tantalum niobium nitride (Ta2Nb3N5) [Amm2] by WC (remark: doubtful: it includes the strain energy of another functional's geometry) → formation enthalpy -1.3 eV per atom